Simulation summary

HSE06 predicts that a molybdenum interstitial in wurtzite gallium mononitride (charge +1, spin 1/2, about C3v symmetry, nucleus: Ga with 4 N at 1.93 to 1.96 Å, 3.85 Å from the atom with the most spin, mean of 3 alike) (remark: the isotropic part lacks core polarization) has a ⁶⁹Ga isotropic hyperfine coupling of 20.2 MHz and a dipolar hyperfine coupling T(⁶⁹Ga) (A∥ = A_iso + 2T) of 1.10 MHz.
r2SCAN on HSE06 geometries predicts that Rh on Ga's site in beta-Ga2O3 (space group C2/m) (charge +2, spin 1, on the Ga site with 6 O at a mean 2.00 Å, about Cs symmetry, nucleus: Ga with 6 O at 1.91 to 2.10 Å, 3.12 Å from the atom with the most spin, mean of 2 alike) (remark: the isotropic part lacks core polarization; in a test radical the isotropic part was over 25% off the all-electron value) has a ⁶⁹Ga isotropic hyperfine coupling of -13.7 MHz and a dipolar hyperfine coupling T(⁶⁹Ga) (A∥ = A_iso + 2T) of 0.31 MHz.